Crystal; Space group; Case; Method; Remark; Result
gaseous CuCl(NCMe); -; name: (acetonitrile)chlorocopper; ωB97X-D3(BJ); -; "energy of zero-point vibrations 1.324 eV; lowest harmonic frequency 52 cm-1; highest vibrational frequency in the harmonic approximation 3177 cm-1"
Ni migration along the Σ5 (310)[001] symmetric tilt grain boundary in fcc Cu; -; -; GGA-PBEsol; the same calculation in r2SCAN missed its lab check; "ΔE_sub of Ni relative to the most stable Ni state there 0.00 eV; relative energy of the substitutional Ni–vacancy pair on Cu sites, referenced to the most stable Ni state there 0.74 eV; energy of interstitial or interstitialcy Ni above the most favourable Ni configuration there 0.30 eV"
an adlayer of OH on Al-terminated θ-CuAl2(001); -; 1.46 nm² cell; rev-vdW-DF2; "not checked against measurements; the surface itself rearranges; lies above a mixture of thinner and denser layers in rev-vdW-DF2"; "ΔEf per adsorbate at 5.5 nm^-2 vs. H2O(g) and H2(g), mean -1.50 eV; ΔEf per adsorbate at 8.2 nm^-2 vs. H2O(g) and H2(g), mean -1.58 eV"
isolated neutral Ti–Ge atom pair; -; head-on approach along the lowest potential curve found, at the stated c.m. energy; scalar-relativistic r²SCAN; "not checked against measurements; r2SCAN's free Ti atom has a configuration that isn't the lowest in CCSD(T)"; "minimum approach distance at an energy of 1 eV 1.792 Å; minimum approach distance at an energy of 3 eV 1.689 Å; minimum approach distance at an energy of 10 eV 1.501 Å; minimum approach distance at an energy of 30 eV 1.268 Å; minimum approach distance at an energy of 100 eV 1.003 Å"
gas-phase reaction Ni(CO)3(N2) → Ni(CO)2(N2) + CO; -; -; a collision-limit estimate on r²SCAN-D4//PBE0-D3(BJ); not checked against measurements; "log10(k∞,max/s⁻¹) at 200 °C 3.7; log10(k∞,max/s⁻¹) at 300 °C 6.2; log10(k∞,max/s⁻¹) at 400 °C 7.9"
gas-phase reaction Ga(tBu)Cl2 → GaCl2 + tBu; -; -; CCSD(T)//PBE0-D3(BJ); not checked against measurements; bond dissociation enthalpy, ΔH_298 285.0 kJ mol⁻¹
gas-phase reaction Bi(SiMe3)3 → Bi(SiMe3)2 + SiMe3; -; -; r²SCAN-D4//PBE0-D3(BJ); not checked against measurements; bond dissociation enthalpy, ΔH_298 216.8 kJ mol⁻¹
GeO2/Ge(001) interface with a nearby oxygen vacancy; -; 0.6 Å into the amorphous GeO2 from interface 1, total charge +1, reaction: among the atoms of Ge-H-Ge, a step that breaks Ge-H and forms Ge-Ge and O-H; HISS + transition-state theory with a kT/h prefactor; "one path at one site in one model; a more direct path may be much lower; an end point may not be fully relaxed; may include a change elsewhere in the stack; more than one step, with one saddle converged; not checked against measurements"; "log10 of the zero-point-energy-corrected forward reaction frequency in Hz (s⁻¹) at 125 °C -5.7; log10 of the zero-point-energy-corrected forward reaction frequency in Hz (s⁻¹) at 400 °C 2.1"
an NbOI2-type monolayer of NbOI2; -; at +2% strain along the metal-oxygen chain axis with the other axis held, relaxed from a polar start; r²SCAN; not checked against measurements; "VBM relative to the vacuum level above -5.526 eV; vacuum-aligned CBM (top-side vacuum reference) -4.203 eV"
bare Pt(111); -; "reaction HfCl4 → HfCl3* + Cl* at a full inhibitor layer of acetylacetone (enol) (bound by Hacac → C5H7O2* + ½ H2; 2.4 per nm²), less one molecule per cell,, 1.67 nm² cell"; rev-vdW-DF2//r²SCAN+rVV10; "not checked against measurements; from a constrained structure, not a true saddle"; "apparent barrier (transition state vs. separated reactants) -1.33 eV; energy barrier with respect to the adsorbed state 0.32 eV; ETS(inhibited) − ETS(uninhibited), each at its best site -0.13 eV"
wurtzite AlN alloyed with In at 25% of the cation sites; -; fully relaxed, single Al36In12N48 SQS; LDA; -; stiffened longitudinal acoustic velocity along c 8.87 km/s
gaseous MeC≡CMe; -; name: 2-butyne; binary-encounter-Bethe (BEB) theory on Hartree-Fock orbitals with an ωB97M-V threshold; not checked against measurements; "10 eV total electron ionisation (EI) cross-section 0.144 Å²; 12 eV total electron ionisation (EI) cross-section 0.772 Å²; 15 eV total electron ionisation (EI) cross-section 1.61 Å²; 20 eV total electron ionisation (EI) cross-section 3.61 Å²; 30 eV total electron ionisation (EI) cross-section 6.69 Å²; 50 eV total electron ionisation (EI) cross-section 9.26 Å²"
zinc-blende cadmium(II) sulfide; F-43m; Cd-site Sn; DD-RSH-CAM; a charge may not be stable; "0–0 transition energy for hole capture starting from charge state +1 1.92 eV; E_rel (h⁺ capture at q = +1) 0.69 eV; avg. phonon energy (h⁺ capture at q = +1) 34 meV; lower bound on the Huang–Rhys factor S for hole capture in charge state +1 20.6; classical barrier for nonradiative hole capture in charge state +1 0.55 eV; Eem (radiative h⁺ capture, initial charge +1) 1.23 eV"
gaseous AsH2I; -; name: iodoarsine; PBE0-D3(BJ)//ωB97X-D3(BJ); -; ionisation energy (vertical) 9.18 eV
gaseous Mo(PF3)3; -; name: tris(trifluorophosphine)molybdenum; binary-encounter-Bethe (BEB) theory on Hartree-Fock orbitals with an ωB97M-V threshold; "not checked against measurements; Hartree-Fock's electronic state may differ from DFT's"; "electron collisional ionisation rate coefficient in a Maxwellian plasma with kT_e = 2 eV 5.8e-16 m³/s; electron collisional ionisation rate coefficient in a Maxwellian plasma with kT_e = 3 eV 3.7e-15 m³/s; electron collisional ionisation rate coefficient in a Maxwellian plasma with kT_e = 5 eV 2.1e-14 m³/s; electron collisional ionisation rate coefficient in a Maxwellian plasma with kT_e = 10 eV 1.1e-13 m³/s"
(0001) face of beta-Si3N4 bearing 6.0 NH2 and 6.0 NH species per square nanometre; -; "C atom (in C2H5Zn; bonded to 2 H, C and Zn) of the adsorbed product of the step N-H* + ZnEt2 → N-ZnEt* + C2H6, surface coverage 0.67 nm⁻²"; r²SCAN on r²SCAN+rVV10 geometries; the product may have lower forms; "ground-state partial charge on C from Bader analysis -0.25 e; C Bader charge (core-hole state, incl. hole charge) -1.12 e; increase in the adsorbate's Bader electron population with the core hole (an overestimate of the charge transfer) 0.20"
gaseous GeOBr2; -; name: dibromooxogermanium; r²SCAN-D4//ωB97X-D3(BJ); not checked against measurements; "adiabatic ionization energy 9.94 eV; vertical EA 1.36 eV; adiabatic EA 2.74 eV; vertical detachment energy (VDE) of the anion 3.68 eV"
gas-phase reaction NiCp(allyl) → Ni(allyl) + Cp; -; -; CCSD(T)//PBE0-D3(BJ); "not checked against measurements; a large T1 diagnostic"; bond dissociation enthalpy, ΔH_298 445.2 kJ mol⁻¹
polar dissociation of an isolated SeO2Cl molecule to SeO2⁺ and Cl⁻ by electron impact; -; -; PBE0-D3(BJ)//ωB97X-D3(BJ); not checked against measurements; thermodynamic energy threshold E_thr at 0 K 8.86 eV
the aqueous cleavage of the Si-Si bond of Si(SiH3)(CH3)(OH)-SiH3 (a cluster model of silicon with carbon) by F⁻; -; 3 further explicit waters, etchant at 1 mol/L, associative path; ωB97M-V/SMD//B3LYP-D4; "this method missed its lab check; the change with temperature is unreliable"; "Gibbs energy of activation at 80 °C taken as the largest increase from the reactants or any preceding minimum 68.4 kJ mol⁻¹; log10 of the pseudo-first-order Eyring rate constant per bond in s⁻¹ at 80 °C and 1 mol/L etchant 2.8"
gas-phase dissociation Te(vinyl)Cl → TeCl + C2H3; -; -; B2GP-PLYP-D3(BJ)//ωB97X-D3(BJ); not checked against measurements; ΔE_diss(0 K) 2.62 eV
IGZO; R3m; In-site Pb, μi = μi(pure element) for every species; HSE; not checked against measurements; "defect formation enthalpy with the Fermi energy at midgap 1.69 eV; lowest-formation-energy charge state at midgap 1 e; formation energy (charge +1, Fermi level at VBM) 0.17 eV; formation energy (charge -1, Fermi level at VBM) 5.52 eV"
hydrogen-terminated 4H-SiC(0001) with one Si-H bond per top-layer Si atom; -; etch step (*C)3SiH + H2O(g) → (*C)2SiH(OH) + *CH (H2O breaking the Si-C back bond), periodic slab with a lateral area of 0.98 nm²; rev-vdW-DF2//r²SCAN+rVV10; "r2SCAN+rVV10 missed its lab check on barriers; on the hexagonally stacked one of this polytype's two terraces"; "reaction barrier measured from the adsorbed initial state 2.35 eV; E(TS) − E(separated reactants) 2.26 eV; Ea (reverse) 1.25 eV; overall Ea (max. rise from any state to a later state) 2.35 eV"
Al2Ti; Cmmm; 0.2 atomic percent excess titanium, in the setting with a shorter than b; PBEsol + dilute-defect thermodynamics; the same calculation in r2SCAN missed its lab check on diffusion in compounds; "apparent activation energy for a-axis diffusion by the Al vacancy mechanism at 300 °C, vacancy formation plus migration 2.42 eV; apparent activation energy for a-axis diffusion by the Ti vacancy mechanism at 300 °C, vacancy formation plus migration 4.54 eV; effective activation energy for diffusion along a via the Al antisite-vacancy pair at 300 °C (formation + migration) 6.57 eV; effective activation energy for diffusion along a via the Ti antisite-vacancy pair at 300 °C (formation + migration) 2.48 eV; Q_eff (E_f + Em) for diffusion via Al interstitials, ∥ a, 300 °C 4.34 eV"
monoclinic (P21/c) HfO2 with Sr on 3.12% of the cation sites and compensating vacancies on 1.56% of the O sites; -; clamped to the polar phase's (111) plane at +2% biaxial strain, in its own lowest orientation, one quasi-random Hf31SrO63 cell; HSE06 on r²SCAN+rVV10 geometries; not checked against measurements; "HOMO energy relative to the polar Pca2_1 film, anion-aligned -0.05 eV; conduction-band offset relative to the polar Pca21 film (anion-aligned) -0.06 eV"
the gas-phase dissociation 2-C4F8⁻ → CF3CFCF⁻ + CF3; -; parent molecule: (E)-octafluoro-2-butene; ωB97M-V//ωB97X-D3(BJ); "not checked against measurements; the ion is twisted about the double bond"; reaction energy for dissociation at 0 K 2.52 eV
the reaction MoH* → Mo* + H* on Mo(110); -; -; RPBE//rev-vdW-DF2; -; activation barrier relative to the adsorbed reactant 0.15 eV
gas-phase reaction [CrO2Cl2]2 → 2 CrO2Cl2; -; -; ωB97M(2)//PBE0-D3(BJ); "not checked against measurements; the dimer is a loose pair"; enthalpy change of dissociation at 298 K 9.6 kJ mol⁻¹
C2H4(ads) on NiSi2(111) with Si termination; -; -; r²SCAN+rVV10//rev-vdW-DF2; the same calculation in rev-vdW-DF2 missed its lab check on binding energies; "harmonic-oscillator adsorption free energy at 10 Pa, 200 °C -0.06 eV; harmonic-oscillator adsorption free energy at 10 Pa, 300 °C 0.20 eV; harmonic-oscillator adsorption free energy at 10 Pa, 400 °C 0.45 eV"
gaseous Si(SH)4; -; name: tetrakis(sulfanyl)silane; PBE0-D3(BJ)//ωB97X-D3(BJ); not checked against measurements; "ionisation energy (vertical) 9.34 eV; adiabatic ionization energy 8.86 eV; adiabatic EA 0.40 eV; vertical detachment energy (VDE) of the anion 2.03 eV"
Σ3 (110)/(114) asymmetric tilt boundary with a [1-10] tilt axis in diamond-structured Si; -; -; r²SCAN; "not checked against measurements; may depend on the cell's size"; "σGB (grain boundary energy) 0.455 J/m^2; grain boundary excess volume per unit area 0.05 Å"
clean tungsten (110) surface; -; "reaction [C2H6N]* + HfCp2Me2 → Me* + [C2H6N]Hf(C5H5)2Me (HfCp2Me2 = bis(cyclopentadienyl)dimethylhafnium) at a full inhibitor layer of bis(dimethylamino)dimethylsilane (bound by SiMe2(NMe2)2 → SiC4H12N* + C2H6N*; 1.3 per nm²), lateral cell area: 1.48 nm²"; r²SCAN+rVV10; -; "length of the reacting Hf–N bond in the transition-state structure 2.94 Å; length of the reacting Hf–C bond in the transition-state structure 4.47 Å; length of the reacting C–W bond in the transition-state structure 3.25 Å; length of the reacting N–W bond in the transition-state structure 2.45 Å"